compound & symmetry & theory & result \\
\hline
hexagonal La2O2S & P-3m1 & HSE06@PBE & calculated band gap 4.46 eV \\
ordered Ga$_{0.75}$Al$_{0.25}$As & Pmm2 & DFT-PBE & volume 23.9 Å³/atom \\